Calculated properties

adsorbed TiCl4 on clean anatase-TiO2(101), molecular adsorption, coverage 0.86 nm⁻² by r2SCAN+rVV10 (remark: not checked against measurements) -> adsorbate binding energy Eb (more negative = stronger binding) -1.78 eV
SiH(NMe2)3 adsorbed on α-cristobalite SiO2(101) with 4.9 single silanols per nm², molecular adsorption, coverage 0.61 nm⁻² by ωB97M-V//r2SCAN+rVV10 (remark: the same calculation in r2SCAN+rVV10 missed its lab check) -> adsorbate binding energy Eb (more negative = stronger binding) -0.96 eV
atomic F on Br/Si(100)-(2×1) with a single Br bonded to every dimer atom, 0.85/nm² coverage by RPBE-D3//r2SCAN+rVV10 (remark: not checked against measurements; a bond of the surface opens) -> adsorbate binding energy Eb (more negative = stronger binding) -3.37 eV, adsorption energy relative to ½ F2 -2.39 eV
cyclo[CH(CH3)CH2CH2CH2CH2]* on Si-terminated PtSi(011) (lattice axes b < a < c) by rev-vdW-DF2 (remark: this method missed its lab check) -> adsorption energy ΔE_ads (exothermic negative) -0.52 eV, reaction energy of formation from gaseous CH4 and gaseous H2 3.48 eV
Ni(tmeda)Cl2 adsorbed on Ni/Si-terminated NiSi(010) (axes b < a < c), tmeda: tetramethylethylenediamine by RPBE//rev-vdW-DF2 (remark: the same calculation in rev-vdW-DF2 missed its lab check; may be bound too weakly, as this method favours another spin; some starts fell apart, so it may be short-lived) -> adsorption energy ΔE_ads (exothermic negative) -1.10 eV, ΔEf (vs. Ni(s), CH4(g), NH3(g), HCl(g), H2(g)) 5.73 eV
N2O adsorbed on CO-precovered Ru(0001) with 7.9 CO per nm², in-plane cell area 1.02 nm² by optB88-vdW//rev-vdW-DF2 (remark: the same calculation in rev-vdW-DF2 missed its lab check on clean surfaces) -> adsorption energy ΔE_ads (exothermic negative) -0.78 eV
O2 adsorbed on Al-terminated RuAl(100) precovered with 16.7 O per nm², 1.07 nm² cell by r2SCAN+rVV10//rev-vdW-DF2 (remark: the same calculation in rev-vdW-DF2 missed its lab check on clean surfaces; the surface itself rearranges; the layer rearranges into a lower form than its reference; it may split as it lands; the layer has a lower arrangement that the search missed) -> adsorption energy ΔE_ads (exothermic negative) -2.96 eV, change in adsorption energy relative to the clean surface (positive = weaker binding) 0.23 eV
CoCp(CO)2 adsorbed on bare α-Al2O3(0001), molecular adsorption, coverage 0.73 nm⁻² by rev-vdW-DF2//r2SCAN+rVV10 (remark: not checked against measurements) -> adsorbate binding energy Eb (more negative = stronger binding) -1.38 eV
acetylacetone (enol) adsorbed on bare β-Mo2N(001), molecular adsorption, coverage 0.69 nm⁻² by r2SCAN+rVV10 (remark: this method missed its lab check; the surface is metastable, as it has a lower form) -> adsorbate binding energy Eb (more negative = stronger binding) -3.00 eV
GaCl3 adsorption complex on fully NH-terminated TiN(111), the NH sitting in the following N layer positions, molecular adsorption, coverage 1.08 nm⁻² by vdW-DF2 (remark: not checked against measurements; an idealized termination; counts from the monomer, though the vapour can be largely dimers) -> adsorbate binding energy Eb (more negative = stronger binding) -1.20 eV
Ni(CH2CHCH2)2* on Si-terminated NiSi2(111) by r2SCAN+rVV10//rev-vdW-DF2 (remark: the same calculation in rev-vdW-DF2 missed its lab check) -> adsorption energy ΔE_ads (exothermic negative) -3.17 eV, formation energy E_f with respect to solid nickel and gaseous CH4 and H2 4.89 eV
AlMe3 adsorbed on GaN(10-10), with one NH2 on each top Ga and one H on each top N, molecular adsorption, coverage 1.01 nm⁻² by r2SCAN+rVV10 (remark: not checked against measurements; counts from the monomer, though the vapour can be largely dimers) -> adsorbate binding energy Eb (more negative = stronger binding) -1.58 eV